Computed values

Task: estimate the a photovoltaic cell's simulation (drift-diffusion, with HSE06's gap and AMSET on r2SCAN's bands) result for antiperovskite Sr3GeO (Pnma).
Answer: power conversion efficiency under 638 nm laser illumination 13.7 %, fill factor under 638 nm laser illumination 69 %, zero-bias spectral responsivity (SR) at a laser wavelength of 638 nm 509 mA/W and open-circuit voltage under 638 nm laser illumination 0.39 V

Task: estimate the a photovoltaic cell's simulation (drift-diffusion, with HSE06's gap and AMSET on r2SCAN's bands) result for Hg2BeTe3 (Cmc21).
Answer: power conversion efficiency under 638 nm laser illumination 25.2 %, fill factor under 638 nm laser illumination 77 %, zero-bias spectral responsivity (SR) at a laser wavelength of 638 nm 507 mA/W and open-circuit voltage under 638 nm laser illumination 0.64 V

Task: estimate the a photovoltaic cell's simulation (drift-diffusion, with HSE06's gap and AMSET on r2SCAN's bands) result for ScGa3S6 (R3).
Answer: power conversion efficiency under 638 nm laser illumination 0.00 %

Task: estimate the a photovoltaic cell's simulation (drift-diffusion, with HSE06's gap and AMSET on r2SCAN's bands) result for HoMoB4 (Pbam).
Answer: power conversion efficiency under 638 nm laser illumination 1.8 %, fill factor under 638 nm laser illumination 40 %, zero-bias spectral responsivity (SR) at a laser wavelength of 638 nm 515 mA/W and open-circuit voltage under 638 nm laser illumination 0.09 V